Calculated properties

## amorphous SiO₂ with 4.1 OH per 100 Å² of surface, inhibitor layer of 2,2,6,6-tetramethyl-3,5-heptanedione (enol) (bound by Hthd + OH* → C11H19O2* + H2O), 1.45 nm² of surface per supercell
optB88-vdW//r2SCAN+rVV10 results
remark: r2SCAN+rVV10 missed its lab check on layers' densities and losses; one patch of a glass that a learned potential made; the full layer is unfavourable at 200 °C and 100 Pa; the slab has a lower form
reaction energy per added molecule from 0.7 to 1.4 per nm²: -0.15 eV
reaction energy per added molecule from 1.4 to 2.1 per nm²: 1.10 eV

## TiN(111) terminated by a full O overlayer where the next N plane would sit, with one H per three O, inhibitor layer of bis(dimethylamino)dimethylsilane (bound by SiMe2(NMe2)2 + H* → SiC4H12N* + C2H7N), 1.62 nm² of surface per supercell
RPBE//r2SCAN+rVV10 results
remark: r2SCAN+rVV10 missed its lab check on layers' densities and losses; sensitive to the site; some protons have moved; this layer may not form
reaction energy per added molecule from 0 to 0.6 per nm²: -0.98 eV
reaction energy per added molecule from 0.6 to 1.2 per nm²: 0.07 eV
reaction energy per added molecule from 1.2 to 1.8 per nm²: 0.84 eV
reaction energy per added molecule from 1.8 to 2.5 per nm²: 1.53 eV

## bare Ta(110) substrate, ordered monolayer of the carboxylic acid C19H38O2 (R-COOH → RCOO* + ½ H2, R = octadecyl)
r2SCAN+rVV10 on rev-vdW-DF2 geometries results
remark: not checked against measurements; a small difference, which magnifies errors; at one density or more, a carboxylate has bent over, and binds through its carbon too
incremental reaction energy per added molecule (3.72 → 4.35 nm⁻², negative if exothermic): -8.6 eV
incremental reaction energy per added molecule (4.35 → 5.21 nm⁻², negative if exothermic): -2.7 eV

## bare W(110), inhibitor layer of methoxytrimethylsilane (bound by SiMe3(OMe) → SiC4H11O* + ½ H2), 1.48 nm² cell
rev-vdW-DF2//r2SCAN+rVV10 results
remark: r2SCAN+rVV10 missed its lab check on layers' densities and losses; a molecule has in effect broken
reaction energy per added molecule from 1.3 to 2 per nm²: -1.48 eV
reaction energy per added molecule from 2 to 2.7 per nm²: -0.52 eV
reaction energy per added molecule from 2.7 to 3.4 per nm²: 1.33 eV

## bare monoclinic HfO2(-111), ordered monolayer of the carboxylic acid C13H26O2 (R-COOH → RCOO* + H*, R = dodecyl, H* on a surface anion)
rev-vdW-DF2 results
remark: not checked against measurements; a small difference, which magnifies errors
incremental reaction energy per added molecule (2.29 → 4.58 nm⁻², negative if exothermic): -2.5 eV

## bare Cu(111), ordered monolayer of the thiol C12H26S (R-SH → RS* + ½ H2, R = dodecyl)
optB88-vdW on rev-vdW-DF2 geometries results
remark: not checked against measurements; without the metal adatoms that real thiolates bind; a small difference, which magnifies errors
incremental reaction energy per added molecule (3.64 → 4.55 nm⁻², negative if exothermic): -2.4 eV
incremental reaction energy per added molecule (4.55 → 5.21 nm⁻², negative if exothermic): -2.4 eV

## bare Co(0001) substrate, ordered monolayer of the sulfonic acid C18H38O3S (R-SO3H → RSO3* + ½ H2, R = octadecyl)
rev-vdW-DF2 results
remark: not checked against measurements; a small difference, which magnifies errors
incremental reaction energy per added molecule (3.17 → 3.81 nm⁻², negative if exothermic): -2.2 eV
incremental reaction energy per added molecule (3.81 → 4.76 nm⁻², negative if exothermic): -3.1 eV

## bare Au(111) substrate, ordered monolayer of the thiol C4H10S (R-SH → RS* + ½ H2, R = butyl)
optB88-vdW on rev-vdW-DF2 geometries results
remark: not checked against measurements; without the metal adatoms that real thiolates bind; without the herringbone reconstruction; a small difference, which magnifies errors
incremental reaction energy per added molecule (3.92 → 4.58 nm⁻², negative if exothermic): -1.1 eV
incremental reaction energy per added molecule (4.58 → 5.49 nm⁻², negative if exothermic): 0.0 eV

## H-passivated Si(111) surface with one H per top-layer Si, ordered monolayer of the alkyne C6H10 (Si-H* + R-C≡CH → Si-CH=CHR*, R = butyl)
optB88-vdW on rev-vdW-DF2 geometries results
remark: not checked against measurements; a small difference, which magnifies errors
incremental reaction energy per added molecule (3.13 → 3.91 nm⁻², negative if exothermic): -2.6 eV
incremental reaction energy per added molecule (3.91 → 5.21 nm⁻², negative if exothermic): -1.5 eV

## clean molybdenum (110) surface, inhibitor layer of 1,2,4-triazole (bound by triazole → C2H3N3*), 1.54 nm² of surface per supercell
rev-vdW-DF2//r2SCAN+rVV10 results
remark: r2SCAN+rVV10 missed its lab check on layers' densities and losses
reaction energy per added molecule from 0 to 0.7 per nm²: -4.53 eV
reaction energy per added molecule from 0.7 to 1.3 per nm²: -4.56 eV
reaction energy per added molecule from 1.3 to 2 per nm²: -5.03 eV
reaction energy per added molecule from 2 to 2.6 per nm²: -4.38 eV
reaction energy per added molecule from 2.6 to 3.3 per nm²: -2.11 eV

## clean α-Al₂O₃(0001) surface, ordered monolayer of the carboxylic acid C11H5F17O2 (R-COOH → RCOO* + H*, R = 1H,1H,2H,2H-perfluorodecyl, H* on a surface anion)
r2SCAN+rVV10 on rev-vdW-DF2 geometries results
remark: not checked against measurements; a small difference, which magnifies errors; at one density or more, includes a rearrangement of the surface
incremental reaction energy per added molecule (2.56 → 3.41 nm⁻², negative if exothermic): -3.6 eV

## clean iridium (111) surface, inhibitor layer of aniline (bound by aniline → aniline*), 1.59 nm² of surface per supercell
rev-vdW-DF2//r2SCAN+rVV10 results
remark: r2SCAN+rVV10 missed its lab check on layers' densities and losses
reaction energy per added molecule from 0 to 0.6 per nm²: -2.49 eV

## pristine AlN(101̄0), ordered monolayer of the thiol C8H18S (R-SH → RS* + H*, R = octyl, H* on a surface anion)
optB88-vdW on rev-vdW-DF2 geometries results
remark: not checked against measurements; a small difference, which magnifies errors
incremental reaction energy per added molecule (2.59 → 3.24 nm⁻², negative if exothermic): -4.1 eV
incremental reaction energy per added molecule (3.24 → 4.32 nm⁻², negative if exothermic): -3.6 eV

## (0001) surface of β-Si₃N₄ with 6.0 OH and 6.0 NH groups per square nanometre, inhibitor layer of bis(dimethylamino)dimethylsilane (bound by SiMe2(NMe2)2 + H* → SiC4H12N* + C2H7N), 1.50 nm² of surface per supercell
optB88-vdW//r2SCAN+rVV10 results
remark: r2SCAN+rVV10 missed its lab check on layers' densities and losses; the slab has a lower form
reaction energy per added molecule from 0 to 0.7 per nm²: -1.27 eV
reaction energy per added molecule from 0.7 to 1.3 per nm²: -1.25 eV
reaction energy per added molecule from 1.3 to 2 per nm²: -1.31 eV
reaction energy per added molecule from 2 to 2.7 per nm²: 0.18 eV

## Cu₂O(100) model of the Cu native oxide, with 5.6 bridging OH sites per nm², inhibitor layer of butanethiol (bound by BuSH + OH* → C4H9S* + H2O), 1.43 nm² of surface per supercell
rev-vdW-DF2//r2SCAN+rVV10 results
remark: r2SCAN+rVV10 missed its lab check on layers' densities and losses
reaction energy per added molecule from 4.2 to 4.9 per nm²: -1.23 eV
reaction energy per added molecule from 4.9 to 5.6 per nm²: -1.30 eV

## bare wurtzite ZnO(10-10), ordered monolayer of the phosphonic acid C12H27O3P (R-PO(OH)2 → RPO3H* + H*, R = dodecyl, H* on a surface anion)
BEEF-vdW on rev-vdW-DF2 geometries results
remark: not checked against measurements; a small difference, which magnifies errors; at one density or more, a proton has passed between the heads, so the equation gives their average form; at one density or more, protons moved, so the layer isn't quite the equation's product
incremental reaction energy per added molecule (2.98 → 3.98 nm⁻², negative if exothermic): -2.6 eV